La2PSe (Pmmn, no. 59) by r²SCAN+rVV10 -> mean Bader charge (La) 1.63 e, mean Bader charge (P) -1.84 e, mean Bader charge (Se) -1.42 e
CuBr2 (C2/m) by r²SCAN+U+rVV10 -> mean Bader charge (Cu) 0.81 e, mean Bader charge (Br) -0.40 e